Calculated properties

| formula | symmetry | system | functional | work function Φ [eV] |
|---|---|---|---|---|
| ReW3 | Pm-3n, no. 223 | (100) slab | r2SCAN meta-GGA | 4.7 |
| B2IrMo2 | Pnnm, no. 58 | (210) slab | GGA-PBEsol | 4.5 |
| Ni3O8SbZn2 | R-3m, no. 166 | (01-15) slab | r2SCAN meta-GGA | 5.2 |
| Ge3NdV | P63/mmc, no. 194 | (20-21) slab | GGA-PBEsol | 3.9 |
| Al6CuRu5 | Immm, no. 71 | (101) slab | RPBE | 4.2 |
| weberite-type Ag2O7Te2 | - | (001) slab | r2SCAN meta-GGA | 6.1 |
| C4CaCr4 | I4/m, no. 87 | (310) slab | r²SCAN+rVV10 | 4.1 |
| FePZr | Pnma, no. 62 | (101) slab | r²SCAN+rVV10 | 3.5 |
| Ir2RuSi2 | P-6m2, no. 187 | (11-23) slab | r2SCAN meta-GGA | 4.8 |
| Sn2Th | Cmcm, no. 63 | (010) slab | r2SCAN meta-GGA | 4.0 |
| PdTi3 | Pm-3n, no. 223 | (321) slab | r2SCAN meta-GGA | 3.6 |
| AlFe3Zr2 | P63/mmc, no. 194 | (10-10) slab | r²SCAN+rVV10 | 3.9 |
| SiTeY2 | R-3m, no. 166 | (10-17) slab | r²SCAN+rVV10 | 4.3 |
| CeRhZn2 | Cmcm, no. 63 | (010) slab | r2SCAN meta-GGA | 2.8 |
| CoSn | P63/mmc, no. 194 | (11-20) slab | r2SCAN meta-GGA | 4.7 |
| NTi2Zn MAX phase | - | (10-10) slab | r2SCAN meta-GGA | 3.5 |
| CsCl-type AlIr | - | (210) slab | r²SCAN+rVV10 | 4.7 |
| Sn2Zr | P6222, no. 180 | (22-43) slab | r2SCAN meta-GGA | 4.0 |
| SnTi2 | P63/mmc, no. 194 | (0001) slab | r2SCAN meta-GGA | 3.5 |
| ThB4 | P4/mbm | (211) surface | r²SCAN+rVV10 | 3.9 |
| LaRh5Si2 | Immm | (103) surface | r2SCAN meta-GGA | 4.3 |
| Os3Re | P63/mmc, no. 194 | (30-31) slab | r2SCAN meta-GGA | 5.2 |
| ZrTiAs | I4/mmm | (114) surface | r2SCAN meta-GGA | 3.5 |
| CrAs | P63/mmc | (20-21) surface | r2SCAN meta-GGA | 4.8 |